First-principles data

Calculations on Ag2 As1 In1 S4 in P1 with r²SCAN yield a mean atomic volume of 21.0 A^3/atom. Calculations on Tl5Cd3Cl12 in P-62m with r²SCAN+rVV10 yield a mean atomic volume of 27.0 A^3/atom. With r²SCAN+rVV10, we obtain for Ag2 P1 Rb1 S1 Se3 in Cm a mean atomic volume of 25.0 A^3/atom. Calculations on Ir1 Rh2 Sr2 in Immm with r²SCAN yield a mean atomic volume of 22.4 A^3/atom. With r²SCAN, we obtain for Co1 Mn1 Rb1 Se3 in P2_1/m a mean atomic volume of 26.8 A^3/atom. Calculations on KCm(NH2)4 in C2/c with r²SCAN yield a mean atomic volume of 11.4 A^3/atom. Calculations on C20H30Br2Th in Fmm2 with r²SCAN+rVV10 yield a mean atomic volume of 9.9 A^3/atom. With r²SCAN, we obtain for ordered LaGe0.5Si1.5 in Fmmm a mean atomic volume of 22.3 A^3/atom. Calculations on Ca6 N1 Pb2 in Fm-3m with r²SCAN yield a mean atomic volume of 27.4 A^3/atom. Calculations on Fe1 Rh1 Se4 in P2_1/c with r²SCAN yield a mean atomic volume of 18.4 A^3/atom. Calculations on Cl6 K1 Ru1 Tl2 in Pmmn with r²SCAN+rVV10 yield a mean atomic volume of 29.5 A^3/atom. With r²SCAN, we obtain for Rh5 Sr2 Zn12 in R-3m a mean atomic volume of 16.5 A^3/atom.